DFT-r2SCAN predicts that orthorhombic La2MgZnS5 (space group Cmc21) has a nearest-neighbour Zn–S distance of 2.30 Å, a nearest-neighbour Mg–S distance of 2.52 Å and a nearest-neighbour La–S distance of 2.90 Å.
DFT-r2SCAN predicts that orthorhombic ordered Zr0.5Ti0.5 (space group Pmc21) has a Ti–Ti nearest-neighbor distance of 2.90 Å and a nearest-neighbour Zr–Ti distance of 2.95 Å.
r²SCAN+rVV10 gives orthorhombic ordered Sr1.5Ca0.5Bi (space group Ibam) a nearest-neighbour Ca–Bi distance of 3.44 Å and a nearest-neighbour Sr–Bi distance of 3.45 Å.
r²SCAN+rVV10 predicts that monoclinic Ba6PtS5 (space group C2/m) has a nearest-neighbour Ba–Pt distance of 3.19 Å and a nearest-neighbour Ba–S distance of 3.19 Å.
DFT-r2SCAN gives tetragonal MnNi5Zn2 (space group I4/mmm) a nearest-neighbour Mn–Ni distance of 2.49 Å, a Ni–Ni nearest-neighbor distance of 2.49 Å and a nearest-neighbour Ni–Zn distance of 2.51 Å.
r²SCAN+U gives monoclinic Ti7Cl16 (space group P21/c) a nearest-neighbour Ti–Cl distance of 2.41 Å.
DFT-r2SCAN predicts that NdDyS3 (space group Pnma) has a nearest-neighbour Dy–S distance of 2.74 Å and a nearest-neighbour Nd–S distance of 2.82 Å.
DFT-r2SCAN predicts that Sc8As4S3 (space group C2/m) has a nearest-neighbour Sc–As distance of 2.64 Å and a nearest-neighbour Sc–S distance of 2.64 Å.
r²SCAN+rVV10 gives trigonal TlPbLaBr6 (space group P-31c) a nearest-neighbour La–Br distance of 2.95 Å, a nearest-neighbour Pb–Br distance of 3.02 Å and a nearest-neighbour Tl–Br distance of 3.28 Å.
r²SCAN+U gives triclinic titanium(II) oxide (TiO) (space group P1) a nearest-neighbour Ti–O distance of 2.06 Å.
DFT-r2SCAN predicts that Sr2MgAg3Ga4 (space group P-4m2) has a nearest-neighbour Ag–Ga distance of 2.62 Å, a nearest-neighbour Mg–Ga distance of 2.73 Å and a nearest-neighbour Sr–Ag distance of 3.38 Å.
r²SCAN+U predicts that monoclinic CsFeScF6 (space group C2) has a nearest-neighbour Sc–F distance of 2.01 Å, a nearest-neighbour Fe–F distance of 2.07 Å and a nearest-neighbour Cs–F distance of 3.00 Å.
r²SCAN+rVV10 gives cubic Cu3MoTe4 (space group P-43m) a nearest-neighbour Cu–Te distance of 2.57 Å and a nearest-neighbour Mo–Te distance of 2.62 Å.
r²SCAN+rVV10 gives monoclinic NbTe4I (space group P21/c) a Te–Te nearest-neighbor distance of 2.77 Å, a nearest-neighbour Nb–Te distance of 2.80 Å and a nearest-neighbour Te–I distance of 3.19 Å.
r²SCAN+U predicts that monoclinic PbFePuO5 (space group C2/c) has a nearest-neighbour Fe–O distance of 1.88 Å, a nearest-neighbour Pu–O distance of 2.11 Å and a nearest-neighbour Pb–O distance of 2.39 Å.
r²SCAN+rVV10 gives orthorhombic BaCuP (space group Cmcm) a nearest-neighbour Cu–P distance of 2.21 Å and a nearest-neighbour Ba–P distance of 3.20 Å.
r²SCAN+rVV10 predicts that rhombohedral Tl3Sm3HfS8 (space group R-3m) has a nearest-neighbour Hf–S distance of 2.58 Å, a nearest-neighbour Sm–S distance of 2.77 Å and a nearest-neighbour Tl–S distance of 3.19 Å.
DFT-r2SCAN gives Sc3Ni2RhSn3 (space group P-62m) a nearest-neighbour Ni–Sn distance of 2.65 Å, a nearest-neighbour Rh–Sn distance of 2.70 Å and a nearest-neighbour Sc–Ni distance of 2.85 Å.
r²SCAN+rVV10 gives rhombohedral Tl3NpSb3Se8 (space group R-3m) a nearest-neighbour Np–Se distance of 2.84 Å, a nearest-neighbour Sb–Se distance of 2.88 Å and a nearest-neighbour Tl–Se distance of 3.23 Å.
r²SCAN+U+rVV10 gives tetragonal K3MnCl7 (space group P4/mbm) a nearest-neighbour Mn–Cl distance of 2.27 Å and a nearest-neighbour K–Cl distance of 3.21 Å.
r²SCAN+rVV10 predicts that orthorhombic Na(NH3)2NH2 (space group C2221) has a nearest-neighbour N–H distance of 1.02 Å and a nearest-neighbour Na–N distance of 2.43 Å.
r²SCAN+rVV10 gives trigonal Li2ZrBr6 (space group P-31m) a nearest-neighbour Zr–Br distance of 2.64 Å and a nearest-neighbour Li–Br distance of 2.71 Å.
r²SCAN+U+rVV10 gives orthorhombic (NH4)2V(NH3)Cl5 (space group Pnma) a nearest-neighbour N–H distance of 1.02 Å, a nearest-neighbour V–N distance of 2.11 Å, a nearest-neighbour H–Cl distance of 2.24 Å and a nearest-neighbour V–Cl distance of 2.34 Å.
DFT-r2SCAN gives tetragonal U2PtCu3Si4 (space group P-4m2) a Si–Si nearest-neighbor distance of 2.38 Å, a nearest-neighbour Cu–Si distance of 2.40 Å, a nearest-neighbour Pt–Si distance of 2.42 Å and a nearest-neighbour U–Si distance of 3.06 Å.
DFT-r2SCAN predicts that rhombohedral SrRhInSn (space group R3m) has a nearest-neighbour Rh–In distance of 2.72 Å, a nearest-neighbour Rh–Sn distance of 2.79 Å and a nearest-neighbour Sr–Rh distance of 3.08 Å.
DFT-r2SCAN predicts that VFe2Pt2 (space group C2/m) has a nearest-neighbour Fe–Pt distance of 2.65 Å and a nearest-neighbour V–Fe distance of 2.67 Å.
r²SCAN+rVV10 predicts that RbTlTeSe4 (space group Cm) has a Se–Se nearest-neighbor distance of 2.38 Å, a nearest-neighbour Te–Se distance of 2.83 Å, a nearest-neighbour Tl–Se distance of 3.30 Å and a nearest-neighbour Rb–Se distance of 3.44 Å.
DFT-r2SCAN predicts that rhombohedral caesium hexafluoroosmate(V) (CsOsF6) (space group R-3m) has a nearest-neighbour Os–F distance of 1.89 Å and a nearest-neighbour Cs–F distance of 3.11 Å.
DFT-r2SCAN gives tetragonal MoCo5Ga4 (space group P4/mmm) a nearest-neighbour Co–Ga distance of 2.47 Å and a nearest-neighbour Mo–Co distance of 2.61 Å.
r²SCAN+rVV10 predicts that monoclinic CsBe2GaCl6 (space group C2/c) has a nearest-neighbour Be–Cl distance of 1.90 Å, a nearest-neighbour Ga–Cl distance of 2.94 Å and a nearest-neighbour Cs–Cl distance of 3.58 Å.
DFT-r2SCAN gives Pb2NiPaS5 (space group Cmc21) a nearest-neighbour Ni–S distance of 2.26 Å, a nearest-neighbour Pa–S distance of 2.66 Å and a nearest-neighbour Pb–S distance of 2.85 Å.
r²SCAN+rVV10 gives monoclinic C5H6O2S3Se (space group P21/c) a nearest-neighbour C–H distance of 1.09 Å, a nearest-neighbour O–S distance of 1.44 Å, a nearest-neighbour C–S distance of 1.72 Å and a nearest-neighbour C–Se distance of 1.81 Å.